First-principles data

[r2SCAN+D4] TaSe5 [Cmcm], (021) surface plane: WF = 4.7 eV
[r2SCAN+rVV10] Ba4Pt [P2/m], (102) surface: WF = 2.4 eV
[r2SCAN meta-GGA] Nb6PdPt [Pm-3], (110) surface plane: WF = 4.0 eV
[r2SCAN+rVV10] YbPtSb [F-43m], (110) surface: WF = 3.7 eV
[r2SCAN meta-GGA] Mg2NiGe2 [C2/m], (10-1) surface plane, no spin: WF = 4.0 eV
[r2SCAN meta-GGA] GaZr3N2 [P63/mmc], (10-12) surface plane: WF = 3.7 eV
[r2SCAN meta-GGA] OsAsSe [P21/c], (001) surface: WF = 4.8 eV
[r2SCAN+rVV10] HfTi3 [P63/mmc], (10-10) surface plane: WF = 3.9 eV
[r2SCAN meta-GGA] Y3IrO [Cmcm], (001) surface: WF = 2.9 eV
[r2SCAN+rVV10] YOs2SiC [Cmcm], (112) surface plane: WF = 4.4 eV
[r2SCAN meta-GGA] Th2Re2Si2C [C2/m], (20-1) surface: WF = 3.0 eV
[r2SCAN meta-GGA] Sc3Fe7B2 [R-3m], (0001) surface plane: WF = 3.1 eV
[r2SCAN+rVV10] LaIr3Ge2 [P6/mmm], (10-11) surface: WF = 4.4 eV
[r2SCAN+rVV10] LaAuSb2 [P4/nmm], (111) surface plane: WF = 4.1 eV
[GGA-PBEsol] Ti5Si3C [P63/mcm], (11-22) surface plane: WF = 3.9 eV
[r2SCAN+rVV10] Zr5N2 [C2/c], (301) surface: WF = 3.1 eV